Calculated properties

At the r2SCAN level, Ga incorporated on the Sn sublattice in monoclinic Au-Ag-In-Sn compound Au7AgIn2Sn2 (space group C2/m) (1 in 4) (remark: doubtful: it includes the strain energy of another functional's geometry) shows a substitution energy of 0.17 eV.
According to HSE06, Zn incorporated on the Ga sublattice in tetragonal La-Cu-Ga compound La2Cu2Ga (space group P4/mbm) (1 in 6) (remark: doubtful: it includes the strain energy of another functional's geometry) has a substitution energy of 0.62 eV.
According to HSE06, H substituting for O (next to 1 Si) in SnGeSi2O8 (space group P-4) (1 in 16) (remark: doubtful: it includes the strain energy of another functional's geometry) has a substitution energy of 4.43 eV.
According to BEEF-vdW, Pd incorporated on the Co sublattice in cubic Sc-Zr-Ru-Co compound ScZrRuCo (space group F-43m) (1 in 8) (remark: doubtful: it includes the strain energy of another functional's geometry) has a substitution energy of -0.88 eV.